Crystal  Symmetry  Case  Theory  Result
AcNiO3  Pm-3m  species: O2, start: crystal  r²SCAN+U  O2 release energy 2.57 eV per molecule; weight fraction released as O2 in the first step 2.4 %
tetragonal LiMn2IrPt2  No. 123  -  DFT-r2SCAN  heat of formation -0.4 eV per atom
monoclinic Y2Cr2C3  No. 12  -  DFT-r2SCAN  D_calc 5.44 g/cc; energy above the convex hull of competing phases 27 meV per atom; cohesive energy per atom 5.76 eV per atom; DOS at E_F 0.33 per eV per atom
orthorhombic Hf2NbFe  No. 44  -  DFT-r2SCAN  volume per atom 19 Å³/atom
Y3GeTaCl5  P21/m  -  r²SCAN+rVV10  net magnetic moment μ 0.0 μB/atom
orthorhombic Pd3Hg5Te  No. 62  -  r²SCAN+rVV10  heat of formation -0.2 eV per atom
LaMgCo2  Pmma  -  DFT-PBEsol  shear modulus G 28 GPa; Young's modulus E 74 GPa
triclinic PoBr3  No. 2  -  r²SCAN+rVV10  net magnetic moment μ 0.0 μB/atom
Cu3Ga2P4  R3m  -  r²SCAN+rVV10  volume per atom 17 Å³/atom
hexagonal Zr6Ta2NbC2N7  No. 186  -  r²SCAN, Reuss's bound at 300 K  Reuss bulk modulus K_R at room temperature (r2SCAN) 273.0 GPa
tetragonal Mg11V5O16  No. 123  -  r²SCAN+U  D_calc 4.21 g/cc; energy above the convex hull of competing phases 11 meV per atom
cubic NaGa4PbSb3  No. 215  -  r²SCAN+rVV10  volume per atom 28 Å³/atom
Sr5V6O18  Pmmm  -  DFT-r2SCAN  calculated band gap 0.0 eV
Sc2ZrTaN5  P-1  -  DFT-r2SCAN  heat of formation -1.8 eV per atom
cubic Ba2HF3  No. 224  -  DFT-r2SCAN  volume per atom 20 Å³/atom
orthorhombic monostrontium ruthenate (SrRuO3)  No. 62  (111) surface  DFT-r2SCAN  specific surface energy 1.4 J/m²
cubic Pd8Be7  No. 221  -  DFT-r2SCAN  volume per atom 12 Å³/atom
orthorhombic Fe3MoO6  No. 33  -  r²SCAN+U  shear modulus G 57 GPa; Young's modulus E 154 GPa
tetragonal CuGa2PN4  No. 121  -  DFT-r2SCAN  D_calc 5.78 g/cc; energy above the convex hull of competing phases -21 meV per atom; cohesive energy per atom 4.50 eV per atom
NaTlBr2F2  R-3m  -  DFT-r2SCAN  heat of formation -1.6 eV per atom
orthorhombic WBi  No. 51  -  r²SCAN+rVV10  volume per atom 25 Å³/atom
Y2Ga3Ge4  C2/m  no spin  DFT-r2SCAN  heat of formation -0.5 eV per atom
monoclinic BeCN2  No. 7  -  DFT-r2SCAN  net magnetic moment μ 0.0 μB/atom
Cu3VO6  C2/m  -  DFT-r2SCAN  D_calc 5.30 g/cc; energy above the convex hull of competing phases 54 meV per atom; cohesive energy per atom 4.63 eV per atom